elementary step SiH3Br* + * → SiH3* + Br* on Mo(111) / harmonic transition-state theory on rev-vdW-DF2 (remark: this method missed its lab check on barriers; it probably has a faster way to split; no saddle was found on the path) / log10 kf(200 °C) in s⁻¹ 13.0 / log10 kf(300 °C) in s⁻¹ 13.1 / log10 kf(400 °C) in s⁻¹ 13.1 / log10 of the reverse rate constant in s⁻¹ at 300 °C, per site at unit coverages -5.2 / log10 of the reactive sticking coefficient at 300 °C 0.0